Sc$_{3}$Cu$_{4}$Ge$_{4}$ (space group Immm, no. 71) | DFT (r2SCAN) | absorption cross section per unit volume of a small sphere in water from 400 to 700 nm 11 μm²/μm³ | absorption cross section per unit volume of a small sphere in water from 700 to 1350 nm 4.9 μm²/μm³
AuGeBi (space group C2) | r²SCAN+rVV10 | absorption cross section per unit volume of a small sphere in water from 400 to 700 nm 9.4 μm²/μm³ | absorption cross section per unit volume of a small sphere in water from 700 to 1350 nm 2.1 μm²/μm³
Y$_{2}$PtGe$_{6}$ (space group Amm2, no. 38) | DFT (r2SCAN) | absorption cross section per unit volume of a small sphere in water from 400 to 700 nm 14 μm²/μm³ | absorption cross section per unit volume of a small sphere in water from 700 to 1350 nm 4.0 μm²/μm³
Ca$_{2}$Mg$_{3}$Au$_{2}$In (space group Cm, no. 8) | DFT (r2SCAN) | absorption cross section per unit volume of a small sphere in water from 400 to 700 nm 19 μm²/μm³ | absorption cross section per unit volume of a small sphere in water from 700 to 1350 nm 5.4 μm²/μm³